Calculated properties

According to EAM (force field), Fe3CoNi8 in Pmmm, orthorhombic (remark: without LO-TO splitting) has a highest Γ-point phonon frequency of 311 1/cm.
At the DFT (PBEsol) level, Li3PS4 in I-42m, tetragonal (-2% [110] uniaxial strain) (remark: without LO-TO splitting) shows a highest Γ-point phonon frequency of 533 1/cm.
At the DFT (PBEsol) level, Mg2GaVP4 in I-4, tetragonal (remark: without LO-TO splitting) shows a highest Γ-point phonon frequency of 420 1/cm.
At the GFN1-xTB (tight binding) level, ZrSi5C6 in P3m1, trigonal (remark: without LO-TO splitting) shows a highest Γ-point phonon frequency of 831 1/cm.
According to DFT (PBEsol), awaruite (Ni3Fe) (remark: without LO-TO splitting) has a highest Γ-point phonon frequency of 287 1/cm.
According to PET-MAD-S 1.6 (machine-learned potential), TiPtSi in Pnma, orthorhombic (-3% (001) biaxial strain) (remark: without LO-TO splitting) has a highest Γ-point phonon frequency of 444 1/cm.
At the SevenNet-0 (machine-learned potential) level, Hf2GeO6 in Immm, orthorhombic (remark: without LO-TO splitting) shows a highest Γ-point phonon frequency of 666 1/cm.
According to DFT-LDA, Na2MgZnAs2 in P-4m2, tetragonal (-1% (001) biaxial strain) (remark: without LO-TO splitting) has a highest Γ-point phonon frequency of 328 1/cm.